Simulation summary

crystal & symmetry & theory & result \\
\hline
orthorhombic ThAuNaTe3 & Cmcm, no. 63 & r2SCAN+rVV10 & distance to the next valence band 0.19 eV \\
monoclinic NbRb3Br6 & P2_1/c, no. 14 & r2SCAN+rVV10 & energy above hull 44 meV/atom; cohesive energy 3.42 eV/atom; density 3.84 g/cm³ \\
monoclinic Cs8O3Br2 & C2/m, no. 12 & r2SCAN+rVV10 & electron density of states mass 0.45 m_e; effective density of conduction states at 300 K 7.6e+18 per cm³; distance to the next conduction band 0.93 eV; hole mass 8.2 m_e; hole density of states mass 9.5 m_e; effective density of valence states at 300 K 7.3e+20 per cm³ \\
monoclinic PuRb3Cs2O6 & C2/m, no. 12 & r2SCAN+U & field gradient Vzz (Cs) 19.6 ×10²¹ V/m²; field gradient's asymmetry (Cs) 0.10; quadrupole coupling size (Cs) 1.62 MHz; highest NQR line (Cs) 0.347 MHz \\
rhombohedral La8P3Te4S & R-3m, no. 166 & r2SCAN+rVV10 & colour CIELAB (L*) 54; colour CIELAB (a*) -9; colour CIELAB (b*) -7; colour CIELAB (C*) 11 \\
ScTi2N2 & Immm & r2SCAN & mean Bader basin volume (Sc) 10.9 Å³; mean Bader basin volume (Ti) 12.7 Å³; mean Bader basin volume (N) 12.7 Å³ \\
monoclinic C9H13N3O5 & P2_1, no. 4 & r2SCAN+rVV10 & electron density of states mass 12 m_e; effective density of conduction states at 300 K 9.9e+20 per cm³; distance to the next conduction band 0.00 eV; hole mass 16 m_e; hole density of states mass 12 m_e; effective density of valence states at 300 K 1.1e+21 per cm³ \\
orthorhombic Pu3TlK4O12 & Fmmm, no. 69 & r2SCAN & net moment 0.00 μB/atom \\
monoclinic AgPd8Mg2 & C2/m, no. 12 & r2SCAN & mean interband ε2 from 800 to 2500 nm 46 \\
triclinic InZn3AgS5 & P1, no. 1 & r2SCAN & shear modulus 25.7 GPa; Young's modulus 68.7 GPa; Poisson ratio 0.34; density 4.48 g/cm³; hydrostatic bulk modulus 69.7 GPa; universal anisotropy index 0.23 \\
tetragonal Pt3RhSr2As4 & P-4m2, no. 115 & r2SCAN & absorption of a small sphere in water (400 to 700 nm) 24 μm²/μm³; absorption of a small sphere in water (700 to 1350 nm) 6.5 μm²/μm³ \\
orthorhombic Cu2PdNb & Pmmn, no. 59 & r2SCAN & field gradient Vzz (Nb) 3.95 ×10²¹ V/m²; field gradient's asymmetry (Nb) 0.62; quadrupole coupling size (Nb) 30.5 MHz; highest NQR line (Nb) 4.93 MHz; field gradient Vzz (Pd) 4.23 ×10²¹ V/m²; field gradient's asymmetry (Pd) 0.37 \\
triclinic Ni3Mn2NbP6O24 & P1, no. 1 & r2SCAN+U & mean Bader charge (Ni) 1.51 e; mean Bader charge (Mn) 1.90 e; mean Bader charge (Nb) 2.96 e; mean Bader charge (P) 3.89 e; mean Bader charge (O) -1.44 e \\
C7H5Br2NO2 & P-1 & r2SCAN+rVV10 shifted to the HSE06 gap & onset of direct absorption at 1 per μm 3.72 eV; calculated onset above band gap 0.07 eV; onset of direct absorption at 10 per μm 3.79 eV; direct absorption at 589 nm 0.00 per μm; efficiency of an ideal solar cell 0.5 μm thick by direct absorption 0.5 % \\
orthorhombic BeNa2Br4 & Pnma, no. 62 & r2SCAN+rVV10 & distance to the next valence band 0.00 eV \\
orthorhombic HfPuLiS4 & Imma, no. 74 & r2SCAN & nearest neighbours (Li–S) 2.46 Å; nearest neighbours (Hf–S) 2.54 Å; nearest neighbours (Pu–S) 2.76 Å \\